Simulation summary

optB88-vdW//PBE0-D3(BJ) gives the gas-phase reaction AlBr → Al + Br (remark: not checked against measurements) a Δ<sub>r</sub>H(298 K) of 431.0 kJ mol⁻¹. DFT (r2SCAN) predicts that BiPbPd<sub>2</sub> (space group Cm, No. 8) (DFT-r2SCAN optimised structure, c<sub>0</sub> < a<sub>0</sub> < b<sub>0</sub>) has a Fermi velocity averaged over the Fermi surface of 6.70 ×10⁵ m/s. ωB97X-D3(BJ) gives gaseous MoOF (name: fluorooxomolybdenum) a harmonic frequency ω_1 (of 3 modes, lowest first) of 186 1/cm, a harmonic frequency ω_2 (of 3 modes, lowest first) of 650 1/cm and a harmonic frequency ω_3 (of 3 modes, lowest first) of 1064 1/cm. PW6B95-D3(BJ)//ωB97X-D3(BJ) predicts that the reactant complex of the gas-phase abstraction Ru(EtCp)(dmpd) + CH3 → Ru(CH3C(CH2)CHC(CH2)CH2)(EtCp) + CH4 (doublet; dmpd: 2,4-dimethylpentadienyl) (remark: not checked against measurements) has a ΔH_298 with respect to the isolated reactants of -20.8 kJ mol⁻¹. DFT (PBEsol) predicts that N atom adsorption on the (111) surface of copper (space group Fm-3m, No. 225) (stepped (557) surface, no reconstruction, close-packed A steps separated by 12.4 Å terraces, N adsorbed every 7.6 Å along the step in a threefold hcp site formed by 2 edge and 1 terrace Cu atoms) has a vertical distance above the unrelaxed step edge of 0.93 Å, a lateral distance from the unrelaxed step edge (positive towards the lower terrace) of -0.69 Å and a d<sub>min</sub>(N-Cu) of 1.80 Å. rev-vdW-DF2 gives an adlayer of atomic N on Si-terminated HfSi(210) (axes b < c < a) (1.07 nm² cell) (remark: the surface itself rearranges; lies above a mixture of thinner and denser layers in rev-vdW-DF2) a work function at a coverage of 9.4 per nm² of 5.32 eV and a mean Bader partial charge summed over each adsorbate, at 9.4 adsorbates per square nanometer of -1.86 e. PBEsol + Boltzmann transport with a constant relaxation time predicts that Al<sub>3</sub>CZr<sub>5</sub> (space group P6<sub>3</sub>/mcm, No. 193) (cell and coordinates from the r²SCAN meta-GGA) (remark: the same calculation in r2SCAN missed its lab check on Hall coefficients for a constant mean free path; so anisotropic that a polycrystal's value can lie far from the mean) has a weak-field ordinary Hall coefficient at 295 K with the magnetic field along the a axis of -3.46 ×10⁻¹⁰ m³/C, a low-field ordinary Hall coefficient R<sub>H</sub> at 295 K for B ∥ c of 8.54 ×10⁻¹⁰ m³/C and an orientationally averaged weak-field ordinary Hall coefficient at 295 K of 0.542 ×10⁻¹⁰ m³/C. RPBE//rev-vdW-DF2 gives CH<sub>3</sub>CHC(O)CHCCHC* dissociation to CH<sub>2</sub>CHC(O)CHCCHC* + H* at the (0001) surface of ruthenium (remark: not checked against measurements) a Δ<sub>r</sub>E for separately adsorbed species of -0.35 eV. scalar-relativistic ωB97M-V gives an isolated pair of neutral B and Cu atoms (lowest electronic state found, relative to the separate atoms) (remark: not checked against measurements) an interaction energy ΔE<sub>int</sub> at 0.1 Å of 10241.6 eV, an interaction energy ΔE<sub>int</sub> at 0.125 Å of 7125.3 eV, an interaction energy ΔE<sub>int</sub> at 0.15 Å of 5175.3 eV, an interaction energy ΔE<sub>int</sub> at 0.2 Å of 2944.8 eV, an interaction energy ΔE<sub>int</sub> at 0.25 Å of 1806.6 eV and an interaction energy ΔE<sub>int</sub> at 0.3 Å of 1182.4 eV. DD-PBE0 gives H at an interstitial site in a-InGaZnO<sub>4</sub> (remark: a learned potential made the glass; not checked against measurements; some of its traps are shallow in r2SCAN, and may ionise in a larger cell) an inter-sample standard deviation of the +1/-1 thermodynamic charge transition level, between the lowest-energy sites of each charge state of 0.17 eV. ωB97M-V//ωB97X-D3(BJ) predicts that gaseous MoSF3 (name: trifluorosulfidomolybdenum) (remark: not checked against measurements) has an IP_vert of 9.07 eV, an adiabatic IP of 8.66 eV, an E(neutral) − E(anion) with both at the neutral equilibrium geometry of 2.11 eV, an adiabatic electron affinity EA_ad of 2.70 eV and an anion VDE of 3.20 eV. RPBE//r2SCAN+rVV10 predicts that the reaction NH2* + H* → NH3(g) (recombinative desorption) at two neighbouring top atoms (Ga-NH2 and Ga-H) on H/GaN(0001) (adsorbed H outside the reacting site, 1 Mg atom in the nearest like top-layer site not bonded to it) (θ_H = 0.75 ML, cell area 1.05 nm²) (remark: r2SCAN+rVV10 missed its lab check on barriers; the surface rearranged as it relaxed) has an energy barrier of 0.51 eV, a reverse activation barrier measured from the adsorbed final state of 1.28 eV and an E<sub>a</sub>,overall incl. desorption (largest energy increase from any state to a later one) of 0.78 eV. ωB97M-V//ωB97X-D3(BJ) predicts that the gas-phase dissociation Ru(allyl)2(CO)2 → Ru(allyl)(CO)2 + allyl (remark: not checked against measurements) has a BDE at 0 K of 2.39 eV. r2SCAN+rVV10//rev-vdW-DF2 gives OH adsorbed on Mo(110) precovered with 7.1 F per nm² (1.12 nm² cell) (remark: the same calculation in rev-vdW-DF2 missed its lab check on clean surfaces) a formation energy referenced to gas-phase H<sub>2</sub>O and H<sub>2</sub> of -1.43 eV and a ΔΔE_ads vs. clean surface (positive = weaker binding) of 0.13 eV. B2GP-PLYP-D3(BJ)//ωB97X-D3(BJ) predicts that the dissociative (e,2e) reaction of gas-phase SiCl<sub>2</sub>(NiPr<sub>2</sub>) leading to neutral SiCl(NiPr<sub>2</sub>) and the Cl⁺ ion (remark: not checked against measurements) has a thermochemical reaction threshold ΔE(0 K) of 15.59 eV. harmonic transition-state theory on r2SCAN+rVV10//rev-vdW-DF2 predicts that the loss of hydrogen from SiHN(C(CH<sub>3</sub>)(NCH<sub>3</sub>))(CH<sub>3</sub>)* to form SiN(C(CH<sub>3</sub>)(NCH<sub>3</sub>))(CH<sub>3</sub>)* and H* on the Si-terminated (111) facet of CoSi<sub>2</sub> (remark: the same calculation in rev-vdW-DF2 missed its lab check on barriers) has a decadic logarithm of the forward rate coefficient in s⁻¹ at 200 °C of 1.5, a decadic logarithm of the forward rate coefficient in s⁻¹ at 300 °C of 3.6, a decadic logarithm of the forward rate coefficient in s⁻¹ at 400 °C of 5.1 and a 300 °C reverse rate constant per site at unit coverages, log10(k/s⁻¹) of -1.9.